Simulation summary

According to LAK, a neutral gallium-on-magnesium antisite (Ga_Mg) in Ga1 Mg1 Pd2 (Fm-3m) (32-atom simulation cell, with respect to the elemental phases) (remark: doubtful: it includes the strain energy of another functional's geometry) has a formation energy of 0.45 eV.
At the GGA-PBEsol level, a neutral Rh vacancy in Ca2Rh3Zn (R-3m) (24-atom cell, from the pure elements) shows a formation energy of 1.38 eV.
At the mBEEF level, a neutral missing palladium atom (v_Pd) in Mg3 Pd4 Y1 (P4/mmm) (32 atoms per supercell) shows a density of states within about 0.4 eV of the Fermi level of 0.389 states/eV per atom.
At the HSE06 hybrid DFT level, the (11-20) surface of Mg2Pb2SnS5 (R-3m) (5.9 Å film) shows an electron affinity of 3.58 eV.
According to GGA-PBEsol, the (110) surface of ScPtNiSn (F-43m) (6.8 Å film) has a density of states within about 0.2 eV of the Fermi level of 0.583 states/eV per atom.
According to r2SCAN meta-GGA, SnC (C2/m) has a mean distance from C to its 4 nearest neighbours of 1.992 Å.
According to BLYP, the (110) surface plane of B2 RhZn (slab thickness = 14.7 Å) (remark: doubtful: the k-mesh, or the interpolation on it, may be too coarse) has a density of states within about 0.2 eV of the Fermi level of 0.742 states/eV per atom.
At the HSE06+D3 level, a 2D slab of Bi1 Sb2 Sc1 Se6 (Cm) (2 monolayers) shows a cleavage energy of 0.25 J/m2.
According to r2SCAN meta-GGA, a 2D slab of P1 Si1 (R3m) (layer count 1) has an ionization energy of 6.19 eV.
At the PET-OMAD-S (machine-learned potential) level, the (10-10) surface plane of Ir1 Pd1 Rh1 (P-3m1) (slab thickness = 4.7 Å) shows a surface energy of 2.32 J/m2.
At the PET-OMAD-S (machine-learned potential) level, the (100) surface plane of Hf2 N4 Nb1 Zr1 (I-4m2) (slab thickness = 4.5 Å) shows a surface energy of 1.31 J/m2.
At the optB86b-vdW level, a thin film exposing the (101) face of Pt1 Si1 (thickness ≈ 8 Å, Pd substituted for the outermost Pt) shows a density of states within about 0.2 eV of the Fermi level of 0.460 states/eV per atom.
According to GGA-PBEsol, Zr substituting for Hf in MgHfPt2Bi2 (Fdd2) (1 in 4) has a substitution energy of -0.25 eV.
According to HSE06 hybrid DFT, the (11-20) surface plane of Au1 Mn2 N1 (R-3m) (slab thickness = 8.6 Å) has a net magnetic moment of 1.85 μB/atom.
According to r2SCAN meta-GGA, the (11-20) surface of VO (R-3m) (7.9 Å film) (remark: doubtful) has a surface energy of 0.40 J/m2.
At the HSE12s level, a neutral missing iron atom (v_Fe) (site 2 of 3) in Fe5 Ni1 Pt6 (Cmmm) (36 atoms per supercell) shows a density of states within about 0.4 eV of the Fermi level of 0.248 states/eV per atom, a spin polarisation near the Fermi level of -20.35 %, a net spin moment of the cell of 60 μB and a largest spin moment on one atom of 3.887 μB.
At the PET-OMat-S (machine-learned potential) level, Hg1 Mg2 S3 Sn1 Te1 (Imm2) shows a shear modulus (Hill average) of 9.73 GPa, a Young's modulus (Hill average) of 27.08 GPa, a highest zone-centre vibration of the computed cell of 346.1 cm⁻¹, a Poisson's ratio (Hill average) of 0.391, a longitudinal speed of sound in a polycrystal of 3.273 km/s and a transverse speed of sound in a polycrystal of 1.383 km/s.
According to HISS, FeBi2F8 (C2/m) (remark: doubtful) has a calculated widest gap near the Fermi level of 4.084 eV.
At the PET-OMat-S (machine-learned potential) level, Cd2Zn3Se2Te3 (Cm) shows a formation energy of -0.54 eV/atom.
According to HSE06 hybrid DFT, Hg2 Mg2 S1 Se5 Zn2 (Cm) has a formation energy of -0.85 eV/atom.
According to r2SCAN meta-GGA, a gold-on-titanium substitution (Au_Ti) in Ruddlesden–Popper Sr3Ti2O7 (1 of 8 replaced) (remark: doubtful) has a net spin moment of the cell of 0.111 μB and a largest spin moment on one atom of 0.053 μB.
At the r2SCAN meta-GGA level, the (110) surface plane of Mg1 Rh2 Ta1 (P4/mmm) (slab thickness = 4.3 Å) shows a work function of 4.23 eV.
According to HSE06 hybrid DFT, Al1 Cu4 Mo1 (C2) (remark: doubtful) has a formation energy of 0.20 eV/atom.
According to HSE03, the (001) surface plane of Al1 Se8 W4 (F-43m) (slab thickness = 10.1 Å) (remark: doubtful: it includes the strain energy of another functional's geometry) has a surface energy of 0.30 J/m2.